First-principles data

crystal & symmetry & functional & remark & K/G & longitudinal sound velocity [km s⁻¹] & S-wave velocity V$_S$ [km s⁻¹] & average sound velocity [km s⁻¹] & Θ$_D$ [K] & minimum lattice thermal conductivity κ$_{min}$ [W/(m K)] \\
\hline
Mo2FeB2 & Immm & r2SCAN & metallic, and in good metals electrons carry most of the heat & 1.53 & 7.86 & 4.64 & 5.14 & 702 & 2.0 \\
CrZnSiO$_5$ & P$\bar{1}$ & r2SCAN+U & - & 1.94 & 7.29 & 4.03 & 4.49 & 607 & 1.8 \\
PdY$_5$S$_4$ & C2/m & r2SCAN & metallic, and in good metals electrons carry most of the heat & 1.80 & 5.42 & 3.06 & 3.40 & 363 & 0.82 \\
monoclinic CuF$_2$ & - & r2SCAN & - & 2.75 & 5.05 & 2.50 & 2.80 & 370 & 1.1 \\